The substitutional-interstitial Mn-N pair (Mn on the Al site) in cubic Al (aluminum) [No. 225] (108-site supercell, pair distance 1.93 Å, no shared host neighbors, N coordinated to 3 Al) was studied in r2SCAN, where its atomic magnetic moment of manganese equals 3.30 μB and its atomic magnetic moment of nitrogen equals 0.00 μB.

Within r2SCAN, the Mn-N pair (Mn on Cu's site and interstitial N) in Cu [Fm-3m] (108-site supercell, 3.09 Å apart, sharing 3 host neighbours, N beside 6 Cu) is found to have an atomic magnetic moment of manganese of 3.97 μB and an atomic magnetic moment of nitrogen of 0.02 μB.